r2SCAN meta-GGA gives a (010)-oriented surface of Al₃P₂As in Imm2 (11.8 Å slab) a calculated minimum direct band gap of 1.988 eV.

GGA-PBEsol gives a neutral Ti-site vacancy (V_Ti) (site 2 of 2) in Ti₄MoN₅ in C2/m (30-atom host supercell) a density of states within about 0.4 eV of the Fermi energy of 0.364 states/eV per atom.

Experimentally, Nb2O5 (phase not stated) has a band gap of 3.4 eV (n-type). GGA-PBEsol predicts that a (010)-oriented surface of Nb₂O₅ in Pmmn (6.4 Å slab) has a calculated energy band gap of 1.97 eV.

GGA-PBEsol predicts that a (110)-oriented surface of hafnon (HfSiO₄) (9.3 Å slab) has a surface energy of 1.39 J/m^2.